Computed values

r2SCAN gives Dy2FeCo3 (R-3m) a volume of 15.5 Å³/atom. r2SCAN predicts that Ca$_2$HfO$_4$ (Pbam) has a bulk modulus of 136 GPa. r2SCAN predicts that LiBeAs (P4/nmm) has an electronic permittivity by r2SCAN of 8.09. the RPA on the volume (on r2SCAN's orbitals) predicts that L11 PdAg has a volume by the RPA of 15.87 Å³ per atom. r2SCAN+rVV10 gives Sr$_2$AsI (R$\bar{3}$m) a shear modulus of 20 GPa and a Young's modulus of 49 GPa. HSE06 gives RbKSiO3 (C2/m) a computed band gap of 5.77 eV. r2SCAN predicts that a (110) slab of La$_3$CoCu (P$\bar{1}$) (non-spin-polarized) has a surface energy of 0.76 J/m2. r2SCAN predicts that K2CdZnF6 (Fm-3m) has a formation energy of -2.76 eV/atom. r2SCAN gives BaY2O2 (I4/mmm) a density of 3.95 g/cm³, an energy above competing phases of 77 meV/atom, a cohesive energy of 5.70 eV/atom and a states at Fermi level of 0.50 per eV per atom. AFQMC on cohesion (with the RPA's size correction) gives NaAl(CO$_3$)(OH)$_2$ (Imma) a cohesive energy by AFQMC of 5.06 eV per atom and a share of the cohesive energy that comes from correlation of 33 %. r2SCAN gives NaHfSe$_2$ (R$\bar{3}$m) a formation energy of -1.45 eV/atom. r2SCAN predicts that AuPO$_4$ (C2/c) has a formation energy of -1.44 eV/atom.